Computed values

Compound, Symmetry, Functional, Remark, Result
BeCdSSe, Pmm2, r2SCAN+rVV10, -, volume per atom 20.7 Å^3/atom
ordered SnSi1.5Ge0.5C2, #160, PET-OMAD-S (machine-learned potential), -, elastic stiffness c44 72.03 GPa; Poisson's ratio νH in the Hill approximation 0.259; empirically estimated Vickers hardness 11.72 GPa; longitudinal wave velocity of the polycrystalline aggregate 6.841 km s⁻¹; polycrystalline transverse sound velocity 3.899 km s⁻¹; Debye temperature (elastic) 530.5 K
Pb4CdTe2Se3, #8, r2SCAN meta-GGA, -, electron band mass 0.24 m₀
Al4As3Sb, R3m, GGA-PBEsol, -, volume per atom 24.3 Å^3/atom
ordered In0.4Ga0.6P0.8Sb0.2, #160, PET-MAD-S 1.6 (machine-learned potential), -, volume per atom 24.1 Å^3/atom
ZrTe, #187, GGA-PBEsol, -, lowest Γ-point phonon frequency excluding acoustic modes (imaginary reported as negative) 207.8 cm⁻¹
Pd2Ga3, #164, MACE-MPA-0 (machine-learned potential), -, volume per atom 16.7 Å^3/atom
ordered In0.25Al0.75P0.5Sb0.5, #8, BEEF-vdW, doubtful, electron band mass 0.13 m₀